DFT results

## H-saturated Si(100)-2×1 (two H per dimer, one on each Si), band of the bend of CH bonded to two C (the 7th highest in wavenumber of 7 such; one mode per cell) at the reacting site after the step Si-H* + CoCp2 → Si-C5H5* + CoH(C5H5), 1.2 nm² per periodic cell
r²SCAN+rVV10 results
remark: not checked against measurements; the product may have lower forms
IIR per cell (E ⊥ surface): 1.3 km/mol

## diamond (carbon), boron on a lattice site neighboring tin on a lattice site, charge 0, spin 1/2, about C3v symmetry, nucleus: C with 3 C at 1.50 to 1.51 Å and 1 Sn at 1.89 Å, 3.16 Å from the atom with the most spin, mean of 3 alike
DD-PBE0 on HSE06 geometries results
¹³C Fermi contact term a: 4.70 MHz
dipolar ¹³C hyperfine coupling constant T (A∥ = a_iso + 2T): 3.95 MHz
Voronoi spin population of the atom: 0.029 electrons

## a Si dangling bond (backed by three N) with added O near the interface of Si3N4 on the polar faces of Al0.25Ga0.75N, 1.0 Å into the amorphous Si3N4 from interface 2, the N face, (000-1), of Al0.25Ga0.75N against Si3N4
DFT-r2SCAN results
remark: one site in one model; the site was built around H, so may be tight; a lower structure may be missing; the passivant also bonds to other atoms; its rebonding leaves an atom further out short of a bond; not checked against measurements
oxygen binding energy (positive when bound, relative to the free atom) for a charge-conserving reaction at q = +1: 5.48 eV
O binding energy Eb (free-atom reference, EF at the Al0.25Ga0.75N VBM, positive = bound): 5.48 eV

## low quartz (silica), magnesium-on-silicon substitution neighboring lithium at an interstitial site, overall spin moment 1 μB when the defect charge is 0, 0 μB when it is -1
DD-r²SCAN results
remark: such values missed their lab check
classical (Franck-Condon) emission energy for radiative electron capture at charge 0: 5.09 eV
vertical photoionization energy for electron emission from charge state -1: 8.25 eV
vertical emission energy for recombination of a valence band hole with the defect in charge state -1: 2.33 eV
vertical optical ionization energy, hole to the valence band, initial charge state 0: 5.49 eV